Calculated properties

VPtS2Se2 [#156] | LDA (VWN) | net spin moment: 0.18 Bohr magnetons per atom